At the HSE level, AsBiCaO6 in P312 (ε_biax = +1% in the (11-20) plane, all other strains zero) shows a calculated electronic band gap of 3.15 eV. At the HSE12s level, CSScY in R3m shows a calculated electronic band gap of 0.42 eV. According to HSE, Hf4CN3 in P-3m1 has a calculated electronic band gap of 0.00 eV. According to HISS, AsFS3Se2 in P1 has a calculated electronic band gap of 1.92 eV. At the LDA+SOC level, ZrTe2 in R-3m shows a calculated electronic band gap of 0.00 eV. At the r2SCAN+rVV10 level, La2NiO2 in I4/mmm (remark: doubtful: the gap is so narrow that the bands may be crossed or inverted) shows a calculated electronic band gap of 0.14 eV. At the DD-r2SCANH level, BiScSe3 in P2_1/m shows a calculated electronic band gap of 1.68 eV. According to HISS, GeO4Ti in I-4m2 (-3.6% biaxial strain parallel to (110)) has a calculated electronic band gap of 4.84 eV. At the HSE level, HgSeSn in Cmme (at p = 1.5 GPa) shows a calculated electronic band gap of 0.00 eV. According to vdW-DF, Ca2F8Sn in C2/m (+1.5% [010]/[001] shear strain) has a calculated electronic band gap of 3.73 eV. At the revTPSS level, NiSi2 in Fm-3m shows a calculated electronic band gap of 0.00 eV. At the SOGGA level, Ta4GaInC2 in P-6m2 shows a calculated electronic band gap of 0.00 eV.